According to DFT-r2SCAN, SrCoO6Br [P312] (+0.5% uniaxial strain along [0001]) has an a of 4.870 angstrom, a length of lattice vector c of 5.468 angstrom, a crystal density of 4.768 g cm⁻³, a mean distance to the closest neighbouring atom of 1.900 angstrom, a shortest O–X distance (X in the first shell) of 1.818 angstrom and a distance from oxygen to the furthest atom in its first coordination sphere of 1.872 angstrom.

At the DFT-r2SCAN level, PdO2F [C2221] (remark: doubtful: two programs disagree under PBEsol) shows an a of 5.637 angstrom.